{"formula": "Bi2La4AsN2", "sg": "C2/m", "xc": "r2SCAN+rVV10", "C44 [GPa]": 30.5, "C55 [GPa]": 11.4, "C66 [GPa]": 33.2, "C15 [GPa]": 8.0, "C25 [GPa]": 0.8, "C35 [GPa]": 3.8}
{"formula": "PtMn2Ba4O10", "sg": "Cmce", "xc": "r2SCAN+U", "C11 [GPa]": 200, "C12 [GPa]": 73.7, "C13 [GPa]": 58.2, "C22 [GPa]": 184, "C23 [GPa]": 78.7, "C33 [GPa]": 154}
{"formula": "Ba3GeAs4", "sg": "Pnma", "xc": "r2SCAN+rVV10", "C11 [GPa]": 66.0, "C12 [GPa]": 27.6, "C13 [GPa]": 13.9, "C22 [GPa]": 78.3, "C23 [GPa]": 20.3, "C33 [GPa]": 77.5}
{"formula": "GaMg2Sr2", "sg": "C2/c", "xc": "r2SCAN meta-GGA", "C44 [GPa]": 20.8, "C55 [GPa]": 23.3, "C66 [GPa]": 14.1, "C15 [GPa]": -7.1, "C25 [GPa]": 4.2, "C35 [GPa]": -1.8}
{"formula": "Sn5Se6", "sg": "C2/m", "xc": "r2SCAN+rVV10", "C44 [GPa]": 33.7, "C55 [GPa]": 32.0, "C66 [GPa]": 20.9, "C15 [GPa]": -15.2, "C25 [GPa]": 12.1, "C35 [GPa]": -4.4}
{"formula": "Cs2PdC2", "sg": "P-3m1", "xc": "r2SCAN meta-GGA", "C11 [GPa]": 33.5, "C12 [GPa]": 17.9, "C13 [GPa]": 9.8, "C33 [GPa]": 208, "C44 [GPa]": 4.1, "C14 [GPa]": -2.1}
{"formula": "BaLaMnN4", "sg": "P21/m", "xc": "r2SCAN meta-GGA", "C11 [GPa]": 111, "C12 [GPa]": 43.1, "C13 [GPa]": 58.1, "C22 [GPa]": 122, "C23 [GPa]": 47.1, "C33 [GPa]": 112}
{"formula": "MgRhSn", "sg": "P-62m", "xc": "r2SCAN meta-GGA", "C11 [GPa]": 187, "C12 [GPa]": 104, "C13 [GPa]": 85.9, "C33 [GPa]": 102, "C44 [GPa]": 51.4}
{"formula": "Te2SO7", "sg": "Pmn2_1", "xc": "r2SCAN+rVV10", "C44 [GPa]": 27.6, "C55 [GPa]": 21.6, "C66 [GPa]": 29.3}
{"formula": "NbTeBr3", "sg": "P2/c", "xc": "r2SCAN+rVV10", "C11 [GPa]": 31.0, "C12 [GPa]": 4.7, "C13 [GPa]": 8.9, "C22 [GPa]": 32.1, "C23 [GPa]": 8.9, "C33 [GPa]": 67.4}
{"formula": "C14H11KO4", "sg": "C2/c", "xc": "r2SCAN+rVV10", "C11 [GPa]": 48.0, "C12 [GPa]": 4.6, "C13 [GPa]": 9.7, "C22 [GPa]": 18.8, "C23 [GPa]": 9.2, "C33 [GPa]": 30.6}
{"formula": "In4Ni2Mg3", "sg": "C2/m", "xc": "r2SCAN meta-GGA", "C46 [GPa]": 7.4}